## Ge5Te6 in R-3m, neutral Te vacancy
r²SCAN+rVV10 results
change in net magnetic moment per vacancy: 0.00 μ_B

## tin niobate in C2/c, No. 15
r2SCAN results
crystal density: 5.67 g/cm3
E_compound − E_competing phases: -31 meV/atom
atomization energy per atom: 6.25 eV/atom

## In2K2Te3 in C2/m, No. 12
the study of doping limits (r²SCAN+rVV10, against HSE06's band edges) results
depth of the n-type pinning level below the bottom of the conduction band: -0.219 eV
p-type pinning level E_pin − E_VBM: -0.38 eV

## potassium trimolybdate in C2/c, No. 15
G0W0@r²SCAN results
calculated smallest vertical QP gap minus fundamental QP gap (G₀W₀ without e–h interaction): 0.00 eV